Computed values

According to PBEsol + Boltzmann transport with a constant mean free path, Hf2NiP (space group P21/m, #11) (r²SCAN geometry, b < a < c setting) (remark: not checked against measurements) has a three-axis-averaged transverse orbital Δρ/ρ(0) at Bℓ = 100 T nm (ℓ the mean free path) of 1.5 %, a three-axis-averaged transverse orbital Δρ/ρ(0) at Bℓ = 1000 T nm (ℓ the mean free path) of 43 %, a three-axis-averaged longitudinal orbital magnetoresistance at Bλ = 100 T·nm of 0.82 % and a three-axis-averaged longitudinal orbital magnetoresistance at Bλ = 1000 T·nm of 19 %. According to HSE06 + Boltzmann transport with a constant mean free path, Lu2Ni12As7 (space group P-6) (r2SCAN structure) (remark: not checked against measurements) has a three-axis-averaged transverse orbital Δρ/ρ(0) at Bℓ = 100 T nm (ℓ the mean free path) of 1.7 %, a three-axis-averaged transverse orbital Δρ/ρ(0) at Bℓ = 1000 T nm (ℓ the mean free path) of 61 %, a three-axis-averaged longitudinal orbital magnetoresistance at Bλ = 100 T·nm of 0.89 % and a three-axis-averaged longitudinal orbital magnetoresistance at Bλ = 1000 T·nm of 19 %. At the HSE06 + Boltzmann transport with a constant mean free path level, ScIrGe (space group Pnma, #62) (r²SCAN geometry, b < a < c setting) (remark: not checked against measurements; its Fermi surface is small, so slight doping could change this greatly) shows a three-axis-averaged transverse orbital Δρ/ρ(0) at Bℓ = 100 T nm (ℓ the mean free path) of 2.1 %, a three-axis-averaged transverse orbital Δρ/ρ(0) at Bℓ = 1000 T nm (ℓ the mean free path) of 120 %, a three-axis-averaged longitudinal orbital magnetoresistance at Bλ = 100 T·nm of 0.31 % and a three-axis-averaged longitudinal orbital magnetoresistance at Bλ = 1000 T·nm of 6.6 %. At the LAK + Boltzmann transport with a constant mean free path level, ScPdSi (space group Pnma) (r2SCAN structure, axes b < a < c) (remark: not checked against measurements) shows a three-axis-averaged transverse orbital Δρ/ρ(0) at Bℓ = 100 T nm (ℓ the mean free path) of 1.7 %, a three-axis-averaged transverse orbital Δρ/ρ(0) at Bℓ = 1000 T nm (ℓ the mean free path) of 48 %, a three-axis-averaged longitudinal orbital magnetoresistance at Bλ = 100 T·nm of 0.89 % and a three-axis-averaged longitudinal orbital magnetoresistance at Bλ = 1000 T·nm of 22 %. At the PBEsol + Boltzmann transport with a constant mean free path level, Hf2Pt3 (space group I4/mmm) (r2SCAN structure) (remark: not checked against measurements; the lattice has imaginary phonons at 295 K in one or more functionals) shows a three-axis-averaged transverse orbital Δρ/ρ(0) at Bℓ = 100 T nm (ℓ the mean free path) of 1.2 %, a three-axis-averaged transverse orbital Δρ/ρ(0) at Bℓ = 1000 T nm (ℓ the mean free path) of 36 %, a three-axis-averaged longitudinal orbital magnetoresistance at Bλ = 100 T·nm of 0.37 % and a three-axis-averaged longitudinal orbital magnetoresistance at Bλ = 1000 T·nm of 12 %. According to r2SCAN + SOC + Boltzmann transport with a constant mean free path, YNi4As2 (space group P42/mnm, #136) (r2SCAN-optimized geometry) (remark: not checked against measurements) has a three-axis-averaged transverse orbital Δρ/ρ(0) at Bℓ = 100 T nm (ℓ the mean free path) of 3.8 %, a three-axis-averaged transverse orbital Δρ/ρ(0) at Bℓ = 1000 T nm (ℓ the mean free path) of 68 %, a three-axis-averaged longitudinal orbital magnetoresistance at Bλ = 100 T·nm of 1.4 % and a three-axis-averaged longitudinal orbital magnetoresistance at Bλ = 1000 T·nm of 20 %. At the r2SCAN + Boltzmann transport with a constant mean free path level, YPtP (space group P-6m2, #187) (r2SCAN-optimized geometry) (remark: not checked against measurements) shows a three-axis-averaged transverse orbital Δρ/ρ(0) at Bℓ = 100 T nm (ℓ the mean free path) of 0.23 %, a three-axis-averaged transverse orbital Δρ/ρ(0) at Bℓ = 1000 T nm (ℓ the mean free path) of 12 %, a three-axis-averaged longitudinal orbital magnetoresistance at Bλ = 100 T·nm of 0.037 % and a three-axis-averaged longitudinal orbital magnetoresistance at Bλ = 1000 T·nm of 2.2 %. At the HSE06 + Boltzmann transport with a constant mean free path level, ZrNi2 (space group Fd-3m) (r2SCAN structure) (remark: not checked against measurements; the lattice has imaginary phonons at 295 K in one or more functionals) shows a three-axis-averaged transverse orbital Δρ/ρ(0) at Bℓ = 100 T nm (ℓ the mean free path) of 1.7 %, a three-axis-averaged transverse orbital Δρ/ρ(0) at Bℓ = 1000 T nm (ℓ the mean free path) of 47 %, a three-axis-averaged longitudinal orbital magnetoresistance at Bλ = 100 T·nm of 0.91 % and a three-axis-averaged longitudinal orbital magnetoresistance at Bλ = 1000 T·nm of 13 %. According to r2SCAN + SOC + Boltzmann transport with a constant mean free path, Nb3Al2N (space group P4132) (r2SCAN structure) (remark: not checked against measurements) has a three-axis-averaged transverse orbital Δρ/ρ(0) at Bℓ = 100 T nm (ℓ the mean free path) of 6.4 %, a three-axis-averaged transverse orbital Δρ/ρ(0) at Bℓ = 1000 T nm (ℓ the mean free path) of 150 %, a three-axis-averaged longitudinal orbital magnetoresistance at Bλ = 100 T·nm of 3.2 % and a three-axis-averaged longitudinal orbital magnetoresistance at Bλ = 1000 T·nm of 37 %. At the HSE06 + Boltzmann transport with a constant mean free path level, Ta3Ru5B2 (space group P4/mbm) (r2SCAN structure) (remark: not checked against measurements) shows a three-axis-averaged transverse orbital Δρ/ρ(0) at Bℓ = 100 T nm (ℓ the mean free path) of 0.22 %, a three-axis-averaged transverse orbital Δρ/ρ(0) at Bℓ = 1000 T nm (ℓ the mean free path) of 14 %, a three-axis-averaged longitudinal orbital magnetoresistance at Bλ = 100 T·nm of 0.33 % and a three-axis-averaged longitudinal orbital magnetoresistance at Bλ = 1000 T·nm of 27 %. At the PBEsol + Boltzmann transport with a constant mean free path level, Pd5B2 (space group C2/c, #15) (r2SCAN-relaxed structure, b < c < a) (remark: not checked against measurements) shows a three-axis-averaged transverse orbital Δρ/ρ(0) at Bℓ = 100 T nm (ℓ the mean free path) of 2.7 %, a three-axis-averaged transverse orbital Δρ/ρ(0) at Bℓ = 1000 T nm (ℓ the mean free path) of 59 %, a three-axis-averaged longitudinal orbital magnetoresistance at Bλ = 100 T·nm of 1.4 % and a three-axis-averaged longitudinal orbital magnetoresistance at Bλ = 1000 T·nm of 26 %. At the PBEsol + Boltzmann transport with a constant mean free path level, Ni2HfSb (space group P63/mmc, #194) (r2SCAN-optimized geometry) (remark: not checked against measurements) shows a three-axis-averaged transverse orbital Δρ/ρ(0) at Bℓ = 100 T nm (ℓ the mean free path) of 1.5 %, a three-axis-averaged transverse orbital Δρ/ρ(0) at Bℓ = 1000 T nm (ℓ the mean free path) of 34 %, a three-axis-averaged longitudinal orbital magnetoresistance at Bλ = 100 T·nm of 0.42 % and a three-axis-averaged longitudinal orbital magnetoresistance at Bλ = 1000 T·nm of 10 %. At the r2SCAN + SOC + Boltzmann transport with a constant mean free path level, B20-type RhGe (r2SCAN-optimized geometry) (remark: not checked against measurements) shows a three-axis-averaged transverse orbital Δρ/ρ(0) at Bℓ = 100 T nm (ℓ the mean free path) of 2.7 %, a three-axis-averaged transverse orbital Δρ/ρ(0) at Bℓ = 1000 T nm (ℓ the mean free path) of 110 %, a three-axis-averaged longitudinal orbital magnetoresistance at Bλ = 100 T·nm of 0.36 % and a three-axis-averaged longitudinal orbital magnetoresistance at Bλ = 1000 T·nm of 5.7 %. At the LAK + Boltzmann transport with a constant mean free path level, rhombohedral Ni3S2 (r2SCAN-optimized geometry) (remark: not checked against measurements) shows a three-axis-averaged transverse orbital Δρ/ρ(0) at Bℓ = 100 T nm (ℓ the mean free path) of 0.31 %, a three-axis-averaged transverse orbital Δρ/ρ(0) at Bℓ = 1000 T nm (ℓ the mean free path) of 16 %, a three-axis-averaged longitudinal orbital magnetoresistance at Bλ = 100 T·nm of 0.098 % and a three-axis-averaged longitudinal orbital magnetoresistance at Bλ = 1000 T·nm of 5.1 %. At the r2SCAN + SOC + Boltzmann transport with a constant mean free path level, tetragonal Mo5Si3 (space group I4/mcm) (r2SCAN structure) (remark: not checked against measurements) shows a three-axis-averaged transverse orbital Δρ/ρ(0) at Bℓ = 100 T nm (ℓ the mean free path) of 2.0 %, a three-axis-averaged transverse orbital Δρ/ρ(0) at Bℓ = 1000 T nm (ℓ the mean free path) of 54 %, a three-axis-averaged longitudinal orbital magnetoresistance at Bλ = 100 T·nm of 0.92 % and a three-axis-averaged longitudinal orbital magnetoresistance at Bλ = 1000 T·nm of 15 %. At the PBEsol + Boltzmann transport with a constant mean free path level, Sc2Ir (space group Fd-3m) (r2SCAN structure) (remark: not checked against measurements) shows a three-axis-averaged transverse orbital Δρ/ρ(0) at Bℓ = 100 T nm (ℓ the mean free path) of 2.6 %, a three-axis-averaged transverse orbital Δρ/ρ(0) at Bℓ = 1000 T nm (ℓ the mean free path) of 61 %, a three-axis-averaged longitudinal orbital magnetoresistance at Bλ = 100 T·nm of 1.2 % and a three-axis-averaged longitudinal orbital magnetoresistance at Bλ = 1000 T·nm of 17 %. At the PBEsol + Boltzmann transport with a constant mean free path level, Cr2B (space group I4/mcm, #140) (r2SCAN-optimized geometry) (remark: not checked against measurements; the lattice has imaginary phonons at 295 K in one or more functionals) shows a three-axis-averaged transverse orbital Δρ/ρ(0) at Bℓ = 100 T nm (ℓ the mean free path) of 1.7 %, a three-axis-averaged transverse orbital Δρ/ρ(0) at Bℓ = 1000 T nm (ℓ the mean free path) of 41 %, a three-axis-averaged longitudinal orbital magnetoresistance at Bλ = 100 T·nm of 0.85 % and a three-axis-averaged longitudinal orbital magnetoresistance at Bλ = 1000 T·nm of 18 %. According to HSE06 + Boltzmann transport with a constant mean free path, tetragonal Nb4N3 (r2SCAN-optimized geometry) (remark: not checked against measurements) has a three-axis-averaged transverse orbital Δρ/ρ(0) at Bℓ = 100 T nm (ℓ the mean free path) of 0.76 %, a three-axis-averaged transverse orbital Δρ/ρ(0) at Bℓ = 1000 T nm (ℓ the mean free path) of 25 %, a three-axis-averaged longitudinal orbital magnetoresistance at Bλ = 100 T·nm of 0.20 % and a three-axis-averaged longitudinal orbital magnetoresistance at Bλ = 1000 T·nm of 4.8 %. At the r2SCAN + Boltzmann transport with a constant mean free path level, BaAl2Si2 (space group I4/mmm) (r2SCAN structure) (remark: not checked against measurements) shows a three-axis-averaged transverse orbital Δρ/ρ(0) at Bℓ = 100 T nm (ℓ the mean free path) of 2.1 %, a three-axis-averaged transverse orbital Δρ/ρ(0) at Bℓ = 1000 T nm (ℓ the mean free path) of 63 %, a three-axis-averaged longitudinal orbital magnetoresistance at Bλ = 100 T·nm of 0.28 % and a three-axis-averaged longitudinal orbital magnetoresistance at Bλ = 1000 T·nm of 4.9 %. At the r2SCAN + Boltzmann transport with a constant mean free path level, K2SnBi (space group Pbcm) (r2SCAN structure, axes c < a < b) (remark: not checked against measurements; without dispersion, so weakly bound layers or chains may lie too far apart) shows a three-axis-averaged transverse orbital Δρ/ρ(0) at Bℓ = 100 T nm (ℓ the mean free path) of 3.6 %, a three-axis-averaged transverse orbital Δρ/ρ(0) at Bℓ = 1000 T nm (ℓ the mean free path) of 79 %, a three-axis-averaged longitudinal orbital magnetoresistance at Bλ = 100 T·nm of 1.1 % and a three-axis-averaged longitudinal orbital magnetoresistance at Bλ = 1000 T·nm of 6.5 %. According to LAK + Boltzmann transport with a constant mean free path, Nb5Sb4 (space group I4/m, #87) (r2SCAN-optimized geometry) (remark: not checked against measurements) has a three-axis-averaged transverse orbital Δρ/ρ(0) at Bℓ = 100 T nm (ℓ the mean free path) of 3.7 %, a three-axis-averaged transverse orbital Δρ/ρ(0) at Bℓ = 1000 T nm (ℓ the mean free path) of 91 %, a three-axis-averaged longitudinal orbital magnetoresistance at Bλ = 100 T·nm of 3.0 % and a three-axis-averaged longitudinal orbital magnetoresistance at Bλ = 1000 T·nm of 56 %. At the PBEsol + Boltzmann transport with a constant mean free path level, Ta5As4 (space group I4/m) (r2SCAN structure) (remark: not checked against measurements) shows a three-axis-averaged transverse orbital Δρ/ρ(0) at Bℓ = 100 T nm (ℓ the mean free path) of 2.6 %, a three-axis-averaged transverse orbital Δρ/ρ(0) at Bℓ = 1000 T nm (ℓ the mean free path) of 61 %, a three-axis-averaged longitudinal orbital magnetoresistance at Bλ = 100 T·nm of 1.8 % and a three-axis-averaged longitudinal orbital magnetoresistance at Bλ = 1000 T·nm of 45 %. At the LAK + Boltzmann transport with a constant mean free path level, Y2Ru3Ge5 (space group Ibam) (r2SCAN structure, axes c < a < b) (remark: not checked against measurements) shows a three-axis-averaged transverse orbital Δρ/ρ(0) at Bℓ = 100 T nm (ℓ the mean free path) of 7.7 %, a three-axis-averaged transverse orbital Δρ/ρ(0) at Bℓ = 1000 T nm (ℓ the mean free path) of 160 %, a three-axis-averaged longitudinal orbital magnetoresistance at Bλ = 100 T·nm of 3.3 % and a three-axis-averaged longitudinal orbital magnetoresistance at Bλ = 1000 T·nm of 30 %. At the PBEsol + Boltzmann transport with a constant mean free path level, CaPtGa (space group Pnma, #62) (r²SCAN geometry, b < a < c setting) (remark: not checked against measurements) shows a three-axis-averaged transverse orbital Δρ/ρ(0) at Bℓ = 100 T nm (ℓ the mean free path) of 4.0 %, a three-axis-averaged transverse orbital Δρ/ρ(0) at Bℓ = 1000 T nm (ℓ the mean free path) of 76 %, a three-axis-averaged longitudinal orbital magnetoresistance at Bλ = 100 T·nm of 2.3 % and a three-axis-averaged longitudinal orbital magnetoresistance at Bλ = 1000 T·nm of 35 %. At the LAK + Boltzmann transport with a constant mean free path level, Ca5Cu2Cd (space group I4/mcm) (r2SCAN structure) (remark: not checked against measurements) shows a three-axis-averaged transverse orbital Δρ/ρ(0) at Bℓ = 100 T nm (ℓ the mean free path) of 6.8 %, a three-axis-averaged transverse orbital Δρ/ρ(0) at Bℓ = 1000 T nm (ℓ the mean free path) of 140 %, a three-axis-averaged longitudinal orbital magnetoresistance at Bλ = 100 T·nm of 3.8 % and a three-axis-averaged longitudinal orbital magnetoresistance at Bλ = 1000 T·nm of 53 %. According to PBEsol + Boltzmann transport with a constant mean free path, IrCuAl2 (space group Cmme, #67) (r2SCAN-relaxed structure, a < c < b) (remark: not checked against measurements) has a three-axis-averaged transverse orbital Δρ/ρ(0) at Bℓ = 100 T nm (ℓ the mean free path) of 0.94 %, a three-axis-averaged transverse orbital Δρ/ρ(0) at Bℓ = 1000 T nm (ℓ the mean free path) of 45 %, a three-axis-averaged longitudinal orbital magnetoresistance at Bλ = 100 T·nm of 0.42 % and a three-axis-averaged longitudinal orbital magnetoresistance at Bλ = 1000 T·nm of 11 %. According to LAK + Boltzmann transport with a constant mean free path, LiLaSn2 (space group Cmcm, #63) (r²SCAN geometry, c < a < b setting) (remark: not checked against measurements) has a three-axis-averaged transverse orbital Δρ/ρ(0) at Bℓ = 100 T nm (ℓ the mean free path) of 4.0 %, a three-axis-averaged transverse orbital Δρ/ρ(0) at Bℓ = 1000 T nm (ℓ the mean free path) of 82 %, a three-axis-averaged longitudinal orbital magnetoresistance at Bλ = 100 T·nm of 3.2 % and a three-axis-averaged longitudinal orbital magnetoresistance at Bλ = 1000 T·nm of 44 %. At the PBEsol + Boltzmann transport with a constant mean free path level, Pd5TlSe (space group P4/mmm, #123) (r2SCAN-optimized geometry) (remark: not checked against measurements) shows a three-axis-averaged transverse orbital Δρ/ρ(0) at Bℓ = 100 T nm (ℓ the mean free path) of 1.0 %, a three-axis-averaged transverse orbital Δρ/ρ(0) at Bℓ = 1000 T nm (ℓ the mean free path) of 33 %, a three-axis-averaged longitudinal orbital magnetoresistance at Bλ = 100 T·nm of 0.63 % and a three-axis-averaged longitudinal orbital magnetoresistance at Bλ = 1000 T·nm of 18 %. According to HSE06 + Boltzmann transport with a constant mean free path, Ni2Ga (space group P63/mmc, #194) (r2SCAN-optimized geometry) (remark: not checked against measurements; the lattice has imaginary phonons at 295 K in one or more functionals) has a three-axis-averaged transverse orbital Δρ/ρ(0) at Bℓ = 100 T nm (ℓ the mean free path) of 0.44 %, a three-axis-averaged transverse orbital Δρ/ρ(0) at Bℓ = 1000 T nm (ℓ the mean free path) of 16 %, a three-axis-averaged longitudinal orbital magnetoresistance at Bλ = 100 T·nm of 0.17 % and a three-axis-averaged longitudinal orbital magnetoresistance at Bλ = 1000 T·nm of 4.4 %. According to PBEsol + Boltzmann transport with a constant mean free path, CsCl-type IrGa (r2SCAN-optimized geometry) (remark: not checked against measurements) has a three-axis-averaged transverse orbital Δρ/ρ(0) at Bℓ = 100 T nm (ℓ the mean free path) of 2.3 %, a three-axis-averaged transverse orbital Δρ/ρ(0) at Bℓ = 1000 T nm (ℓ the mean free path) of 57 %, a three-axis-averaged longitudinal orbital magnetoresistance at Bλ = 100 T·nm of 1.3 % and a three-axis-averaged longitudinal orbital magnetoresistance at Bλ = 1000 T·nm of 14 %. According to r2SCAN + Boltzmann transport with a constant mean free path, Cs2AgAuCl6 (space group Fm-3m, #225) (r2SCAN-optimized geometry) (remark: not checked against measurements; without dispersion, so weakly bound layers or chains may lie too far apart) has a three-axis-averaged transverse orbital Δρ/ρ(0) at Bℓ = 100 T nm (ℓ the mean free path) of 2.3 %, a three-axis-averaged transverse orbital Δρ/ρ(0) at Bℓ = 1000 T nm (ℓ the mean free path) of 46 %, a three-axis-averaged longitudinal orbital magnetoresistance at Bλ = 100 T·nm of 0.53 % and a three-axis-averaged longitudinal orbital magnetoresistance at Bλ = 1000 T·nm of 8.1 %. According to r2SCAN + SOC + Boltzmann transport with a constant mean free path, ZrRhSn (space group P-62m) (r2SCAN structure) (remark: not checked against measurements) has a three-axis-averaged transverse orbital Δρ/ρ(0) at Bℓ = 100 T nm (ℓ the mean free path) of 0.68 %, a three-axis-averaged transverse orbital Δρ/ρ(0) at Bℓ = 1000 T nm (ℓ the mean free path) of 30 %, a three-axis-averaged longitudinal orbital magnetoresistance at Bλ = 100 T·nm of 0.37 % and a three-axis-averaged longitudinal orbital magnetoresistance at Bλ = 1000 T·nm of 11 %.